[r2SCAN] AmBS₃ [Pna2₁]: nearest neighbours (B–S) = 1.80 Å, nearest neighbours (Am–S) = 2.87 Å
[r2SCAN] ScHf2Pd3 [P4/mmm]: nearest neighbours (Hf–Pd) = 2.81 Å, nearest neighbours (Sc–Pd) = 2.93 Å
[r2SCAN] PmAgCr₂O₈ [I-4m2]: nearest neighbours (Cr–O) = 1.64 Å, nearest neighbours (Pm–O) = 2.38 Å, nearest neighbours (Ag–O) = 2.41 Å
[r2SCAN] RbLiOs₂O₈ [C2/m]: nearest neighbours (Os–O) = 1.73 Å, nearest neighbours (Li–O) = 2.04 Å, nearest neighbours (Rb–O) = 2.92 Å